Calculated properties

compound, symmetry, system, functional, minimum direct G0W0 band gap with spin-orbit coupling (HSE06 starting point) [eV], "smallest vertical gap relative to the band gap E_g, both from HSE06-based G₀W₀ with spin-orbit effects included [eV]"
LaAsP4, P21/m, start: HSE06, G₀W₀@HSE06 (with r²SCAN's spin-orbit coupling added), 1.63, 0.85